Computed values

According to PBEsol+D3, MgCd7O8 [R3m] has a formation energy of -1.35 eV per atom.
At the PBEsol level, a sheet of Sb2Te3 shows a mean in-plane Young's modulus of the sheet of 58.69 N/m.
At the HSE06@PBE level, rhombohedral ZnB₂ZrO₆ [R3̄] (on the lattice of CdB2ZrO6) shows a calculated band gap of 5.42 eV.
According to GW (G0W0 from LDA), AlBN2 [P-6m2] has a calculated band gap of 3.82 eV.
According to PBEsol, rhombohedral Hg₂PBr [R3m] has a density of 7.270 g/cm³, a mean distance to the nearest neighbour of 2.556 Å, a lattice constant a of 4.300 Å, a lattice constant c of 21.92 Å and a mean distance from the Br site to its 4 nearest neighbours of 2.969 Å.
According to HSE03, GaB3N2As2 [Pmm2] has a calculated band gap of 0.61 eV.
According to PET-MAD-S 1.6 (machine-learned potential), tetragonal CaGe₃Se₂S₂ [P4/mmm] has a bulk modulus of 63 GPa.
According to LDA (VWN), trigonal titanium cobalt nickel silicide (TiCoNiSi₆) [P3m1] (+2% uniaxial strain along [11-20]) has a density of states within about 0.2 eV of the Fermi level of 0.274 states/eV per atom.
At the PBEsol level, tetragonal yttrium niobium oxide (YNbO₄) [P4̄m2] (at 4 GPa) (remark: doubtful) shows a hole mass (harmonic mean over directions) of 1.370 m_e.
According to PBE, tetragonal RuMo₄ intermetallic [I4/mmm] (at 4.5 GPa) has a calculated band gap of 0.00 eV.
At the optB88-vdW level, TaNbN2 [P-6m2] shows a lowest optical phonon at the zone centre (negative if imaginary) of 175.9 cm⁻¹.
At the PET-MAD-S 1.6 (machine-learned potential) level, monoclinic tantalum niobium tungsten sulfide (Ta₂NbWS₈) [P2/m] shows a bulk modulus of 77 GPa.